First-principles data

At the DD-RSH-CAM level, Mg2MnI3Br3 (P1) shows a calculated band gap of 5.4 eV.